Computed values

crystal, symmetry, theory, remark, ΔEf [eV atom⁻¹]
BaSrTiSe4, P21/m, r2SCAN+SOC, -, -1.93
MoZrN, Pmn2₁, hybrid DFT (HSE06), -, -0.80
ZrY₂P₃, I4/mmm, TPSS, doubtful: it includes the strain energy of another functional's geometry, -1.62
In₃AlSi₂S₂, C2, PET-MAD-S 1.6 (machine-learned potential), -, -0.30